With PBEsol (partly with r²SCAN force constants) + T-matrix and Boltzmann transport, we obtain for Mg_i in rutile SnO2 (charge +2, defect conc. 1E20 cm-3, w/o free-carrier scattering) (remark: the same calculation in r2SCAN missed its lab check on dopants that give free carriers; the defect's scattering is probably a little low) an average phonon-defect scattering rate at 1.5 THz of 2.9 ns⁻¹, an average phonon-defect scattering rate at 2 THz of 13 ns⁻¹, an average phonon-defect scattering rate at 3 THz of 90 ns⁻¹, an average phonon-defect scattering rate at 4 THz of 100 ns⁻¹, an average phonon-defect scattering rate at 6 THz of 110 ns⁻¹ and an average phonon-defect scattering rate at 8 THz of 150 ns⁻¹. With HSE06 (partly with r²SCAN force constants) + T-matrix and Boltzmann transport, we obtain for B_i in GaAs (gallium arsenide) (charge -1, defect conc. 1E20 cm-3, w/o free-carrier scattering) (remark: the same calculation in r2SCAN missed its lab check on dopants that give free carriers; the defect's scattering is probably a little low; from a small supercell, whose images affect the defect strongly) an average phonon-defect scattering rate at 0.5 THz of 0.23 ns⁻¹, an average phonon-defect scattering rate at 1 THz of 6.2 ns⁻¹, an average phonon-defect scattering rate at 1.5 THz of 75 ns⁻¹, an average phonon-defect scattering rate at 2 THz of 110 ns⁻¹, an average phonon-defect scattering rate at 3 THz of 120 ns⁻¹ and an average phonon-defect scattering rate at 4 THz of 88 ns⁻¹.